[DD-PBE0 on HSE06 geometries] m-hafnium oxide, In-for-Hf substitution adjacent to a Si-for-Hf substitution, charge 0, spin 1/2, about C1 symmetry, nucleus: O with 1 O at 2.10 Å and 3 Hf at 2.10 to 2.16 Å, 2.1 Å from the atom with the most spin (remark: a lower, rearranged state exists): isotropic ¹⁷O hyperfine coupling a = -74.5 MHz, axial ¹⁷O hyperfine coupling b (A∥ = a + 2b) = -75.4 MHz, quadrupole coupling eQVzz/h of ¹⁷O = -6.08 MHz, net spin on the atom (in its Voronoi cell) = 0.455 electrons
[RPBE//rev-vdW-DF2] elementary step SiBrCH3* + * → CH3* + SiBr* on Si-terminated Mo5Si3(110): activation barrier from the adsorbed reactant = 1.66 eV